DFT results

r²SCAN+rVV10 gives a threefold-coordinated Si atom with one dangling bond and three O neighbours, near the interface between SiO₂ and Si₀.₇₅Ge₀.₂₅(110) strained to the Si lattice (4.3 Å into the amorphous SiO2 from interface 2, total charge 0, reaction: Si-H + HF → Si-F + H2) (remark: one path at one site in one model; the products have a lower arrangement; not checked against measurements) an energy of the final state relative to the neutral passivated site alone and HF in the gas of -1.36 eV.